{"compound": "wurtzite gallium nitride", "space_group": "P63mc", "system": "vacancy–aluminum defect pair (VGa–AlGa), charge 0, spin 3/2, about Cs symmetry, nucleus: Ga with 4 N at 1.92 to 1.96 Å, 1.92 Å from the atom with the most spin, mean of 2 alike, the lower in isotropic coupling's size of 2 such", "method": "r²SCAN on HSE06 geometries", "quadrupole coupling eQVzz/h of ⁶⁹Ga [MHz]": 8.37, "net spin on the atom (in its Voronoi cell) [electrons]": -0.005}